DFT results

r2SCAN meta-GGA run on Zn3SeTe2 (Cc) finished: atomic volume = 26.5 Å³ per atom
DFT (PBEsol) run on Sr2Y2AgAuSe2Te4 (Amm2) finished: frequency of the lowest Γ-point optical mode (negative values denote imaginary frequencies) = 22.24 cm-1
DFT (PBEsol) run on RuRh (P4/mmm) finished: electronic density of states near the Fermi level (within about 0.4 eV) = 1.084 states/eV per atom, Hill-averaged shear modulus GH = 202.7 GPa, VRH-averaged elastic modulus E = 502.7 GPa, highest Γ-point phonon frequency of the simulation cell = 212.6 cm-1, Voigt-Reuss-Hill Poisson ratio ν_VRH = 0.240, polycrystalline longitudinal sound velocity = 6.851 km s⁻¹
HSE06 hybrid DFT run on Ta3Pd2 (I4/mmm), biaxial ε∥ = +1%, (001) plane (remark: doubtful) finished: strain energy = 3.158 meV atom⁻¹
Stillinger-Weber (force field) run on Cd4Hg2SSe5 (P3m1) finished: Hill-averaged shear modulus GH = 27.75 GPa, VRH-averaged elastic modulus E = 71.15 GPa, elastic tensor component C11 = 93.52 GPa, elastic tensor component C12 = 36.31 GPa, elastic tensor component C13 = 33.04 GPa, elastic tensor component C33 = 98.18 GPa
DFT-LDA run on NbAu3 (Pmmn) finished: theoretical energy band gap = 0.00 eV
GW (G₀W₀@HSE06) run on Sr3Ti2ZrO9 (P-3m1), biaxial ε∥ = +2.4%, (0001) plane finished: theoretical energy band gap = 3.94 eV
r²SCAN+D3(BJ) run on GeZr4S3Se7 (P3m1) finished: heat of formation = -1.38 eV per atom
r²SCAN+D4 run on hexagonal InGaO3 (P63/mmc), -1.5% [11-20] uniaxial strain finished: theoretical lowest direct band-gap energy E_dir = 2.559 eV; vs expt.: unstrained InGaO3 (β-Ga2O3 type, C2/m): band gap 3.3 eV (approximate)
RPA@PBEsol run on L12 AlCu3 (remark: doubtful: it includes the strain energy of another functional's geometry) finished: heat of formation = -0.19 eV per atom; vs expt.: AlCu3 (phase not stated): formation enthalpy -16.8 kcal/mol (298 K)
r2SCAN meta-GGA run on BaSrPtGa (R3m) finished: calculated density = 5.561 g/cm³, nearest-neighbor distance averaged over all atoms = 2.938 Å, a = 4.476 Å, average distance from the Ga site to its 3 nearest neighbors = 2.584 Å
DFT-LDA run on ZnLi3 (I4/mmm) finished: heat of formation = -0.09 eV per atom
HSE06 hybrid DFT run on SrMg2AsSb (P3m1) (remark: doubtful: it includes the strain energy of another functional's geometry) finished: heat of formation = -0.98 eV per atom
r2SCAN meta-GGA run on ordered Ba0.25Sr0.75BrI (I4mm) (remark: doubtful) finished: hole eff. mass (directional harmonic avg.) = 0.986 mₑ
rVV10 run on AsFCl2 (Cm) finished: heat of formation = -1.31 eV per atom
DFT (PBEsol) run on LaCaCu2Ga2 (P-3m1) (remark: without LO-TO splitting) finished: highest Γ-point phonon frequency = 200 cm-1
CAM-B3LYP run on CdHgZnSe3 (Cc) finished: theoretical energy band gap = 3.43 eV
rVV10 run on AgNCO (Cmcm) finished: atomic volume = 15.1 Å³ per atom
rVV10 run on fluorine (P63/m), P = 1 GPa (remark: without LO-TO splitting) finished: highest Γ-point phonon frequency = 946 cm-1
rMS-RPBEl run on MgNbIrNi (F-43m) finished: heat of formation = -0.32 eV per atom
DFT (PBEsol) run on SiC (C2/m) finished: frequency of the lowest Γ-point optical mode (negative values denote imaginary frequencies) = 213.6 cm-1
r2SCAN meta-GGA run on ScSe (P-6m2) finished: electronic density of states near the Fermi level (within about 0.2 eV) = 1.379 states/eV per atom, mean Fermi velocity ⟨vF⟩ = 2.293 10⁵ m/s, intraband plasma frequency ωp (isotropic average) = 3.687 eV, ab-plane unscreened plasma frequency = 3.828 eV, intraband plasma energy for polarisation parallel to the c axis = 3.389 eV, mean ρ0 × λ over crystal directions = 10.58 10⁻¹⁶ Ω m²
HSE06 hybrid DFT run on ordered Mg0.25Zn0.75Se0.5Te0.5 (P3m1) finished: theoretical energy band gap = 1.68 eV
HSE06 hybrid DFT run on RuPt2Ag (P4/mmm) finished: theoretical energy band gap = 0.00 eV